DFT results

With r2SCAN+SOC, we obtain for RhIn<sub>2</sub>(111) (Fm-3m) (film thickness 7.2 Å) a surface energy of 0.9 J/m².